Computed values

Task: estimate the HSE06 ΔSCF on r2SCAN geometries result for Al on Ga's site next to Sn on Ga's site in β-Ga2O3 [C2/m] (charge +1, on the Ga site with 6 O at 1.94 to 2.07 Å, atom: Al with 6 O at 1.86 to 2.05 Å, part of the defect) (remark: such values missed their lab check, which had only other elements).
Answer: Al 2p BE shift referenced to the aluminum-on-gallium defect with charge 0 0.47 eV

Q: What does PBEsol ΔSCF on HSE06 geometries give for an Al atom (bonded to 1 F at 1.78 Å and 4 O at 1.79 to 2.04 Å; bonded to the added F; 2.8 Å into the amorphous Al2O3 from the interface) at a regular As-As bond with added F (charge -1; 0.2 Å into the In0.5Ga0.5As from the interface) in a stack of Al2O3 on arsenic-terminated (001) In0.5Ga0.5As (remark: atoms' shifts narrowly missed their lab check; one small model of the interface; the alloy is an ordered stand-in; the passivant doesn't stay bonded at the defect; the frozen core made Al's shifts 12% off in test molecules)?
A: The Al 2p binding energy shift relative to the average inside the defect-free amorphous Al2O3 is -0.03 eV, the initial-state (IS) core-level shift ΔEIS of Al 2p, with the mean binding energy inside the defect-free amorphous Al2O3 taken as zero is -0.03 eV and the ΔBE(Al 2p), final-state component, w.r.t. avg. BE inside defect-free a-Al2O3 is 0.00 eV.

Task: estimate the PBEsol ΔSCF on HSE06 geometries result for an Al atom (bonded to 4 O at 1.77 to 1.82 Å; 2.1 Å from the defect's centre; 2.8 Å into the amorphous Al2O3 from the interface) at an O vacancy (charge +2; 3.3 Å into the amorphous Al2O3 from the interface) in a stack of amorphous In3GaZn2O8 capped with amorphous Al2O3 (remark: atoms' shifts narrowly missed their lab check; one small model of the interface; includes a wider rearrangement of the stack; the frozen core made Al's shifts 12% off in test molecules).
Answer: Al 2p binding energy shift relative to the average inside the defect-free amorphous Al2O3 0.91 eV, initial-state (IS) core-level shift ΔEIS of Al 2p, with the mean binding energy inside the defect-free amorphous Al2O3 taken as zero 0.97 eV and ΔBE(Al 2p), final-state component, w.r.t. avg. BE inside defect-free a-Al2O3 -0.06 eV

Task: estimate the r2SCAN ΔSCF result for Ca on Al's site next to F on O's site in α-Al2O3 [R-3c] (charge -2, atom: Al with 1 F at 1.79 Å and 5 O at 1.89 to 2.02 Å, 1.8 Å from the defect) (remark: such values missed their lab check, which had only other elements).
Answer: ΔEB(Al 2p) relative to the perfect crystal -1.13 eV, Al 2p initial-state CLS vs. defect-free bulk -0.57 eV and screening contribution to the Al 2p binding-energy shift with respect to the pristine crystal -0.56 eV

Q: What does PBEsol ΔSCF on HSE06 geometries give for an Al atom (bonded to 4 O at 1.75 to 1.82 Å; 1.3 Å from the defect's centre; 0.1 Å into the amorphous InGaZnO4 from the interface) at an O vacancy with added 2 Cl (charge 0; 0.9 Å into the amorphous InGaZnO4 from the interface) in a stack of amorphous Al2O3 on amorphous InGaZnO4 (remark: atoms' shifts narrowly missed their lab check; one small model of the interface; includes a wider rearrangement of the stack; the frozen core made Al's shifts 12% off in test molecules)?
A: The Al 2p core-level shift relative to the same atom in the defect-free structure is 0.40 eV, the Al 2p binding-energy shift excluding final-state screening, vs. the same atom with no defect is 0.41 eV and the final-state term of ΔEB(Al 2p) relative to the same atom in the defect-free model is -0.01 eV.

Task: estimate the PBEsol ΔSCF on r2SCAN geometries result for an Al atom (bonded to 5 O at 1.81 to 1.94 Å; bonded to the added O; 2.6 Å into the amorphous Al2O3 from the electrode's outer plane) at interstitial O (1.1 Å outside the electrode's outer plane) in a stack of amorphous Al2O3 sandwiched between Mo(110) electrodes with 6.2 additional O atoms/nm² (remark: atoms' shifts narrowly missed their lab check; one small model of the interface; the stack has a lower, rebuilt form; the frozen core made Al's shifts 12% off in test molecules).
Answer: Al 2p core-level shift relative to the same atom in the defect-free structure 0.00 eV, Al 2p binding-energy shift excluding final-state screening, vs. the same atom with no defect 0.09 eV and final-state term of ΔEB(Al 2p) relative to the same atom in the defect-free model -0.09 eV

Q: What does HSE06 ΔSCF give for an Al atom (bonded to 4 O at 1.70 to 1.83 Å; 2.5 Å from the defect's centre; 4.5 Å into the amorphous Al2O3 from the interface at the Ga face (0001) of Al0.25Ga0.75N) at interstitial H (charge -1; 3.4 Å into the amorphous Al2O3 from the interface at the Ga face (0001) of Al0.25Ga0.75N) in a stack of Al2O3 on (0001) Al0.25Ga0.75N (remark: atoms' shifts narrowly missed their lab check; one small model of the interface; the glass has partly ordered; the frozen core made Al's shifts 12% off in test molecules)?
A: The Al 2p core-level shift relative to the same atom in the defect-free structure is -0.16 eV.